* Sc5O4(01-14) surface (P-3m1): DFT-r2SCAN E_surf 1.2 J/m^2
* KCdAs(100) surface (Pbca): DFT-r2SCAN E_surf 0.3 J/m^2
* Sr12Nd4O15 (Im-3m), (411) surface: DFT-r2SCAN E_surf 0.7 J/m^2
* TiPdPb (P-4), (001) surface: DFT-r2SCAN (remark: may be polar) E_surf 1.4 J/m^2
* LuNiC2 (Amm2), (111) surface, no spin: DFT-r2SCAN E_surf 1.6 J/m^2
* 4H-GaN(10-10) surface (P63mc): DFT-r2SCAN E_surf 2.2 J/m^2
* Ca4SnTe5(10-14) surface (R-3m): r2SCAN+rVV10 E_surf 0.6 J/m^2
* Pd5Au2O8(103) surface (P-1): DFT-r2SCAN E_surf 0.9 J/m^2
* SiSe(111) surface (Cmc21): r2SCAN+D4 (remark: perhaps lowered by a distortion) E_surf 0.6 J/m^2
* ZnAs6(401) surface (Cm): DFT-r2SCAN E_surf 0.3 J/m^2
* Mo3S3Br(11-23) surface (R-3): r2SCAN+rVV10 E_surf 0.7 J/m^2
* alpha-PbO2-type GeO2(021) surface: DFT-PBEsol E_surf 1.2 J/m^2